Formula & Space group & Theory & Difference between the lowest direct and fundamental band gaps (E_dir − Eg) in DD-r2SCANH [eV] \\
\hline
LiLuGe2O6 & P-31c, #163 & DD-r2SCANH with spin-orbit coupling & 0.03 \\
KCu3S2 (potassium copper sulfide) & C2/m, #12 & DD-r2SCANH with spin-orbit coupling & 0.08 \\
KB2H7 & C2 & DD-r2SCANH & 0.00 \\
aluminium sulfide (Al2S3) & Cc, #9 & DD-r2SCANH & 0.12 \\
gallium phosphate (GaPO4) & I-4, #82 & DD-r2SCANH with spin-orbit coupling & 0.29 \\
LiCaN (lithium calcium nitride) & Pnma, #62 & DD-r2SCANH & 0.00 \\
BaZn(O2)2 & I-42d, #122 & DD-r2SCANH with spin-orbit coupling & 0.17 \\
YBiV2O8 (yttrium bismuth vanadium oxide) & I-4m2, #119 & DD-r2SCANH with spin-orbit coupling & 0.15 \\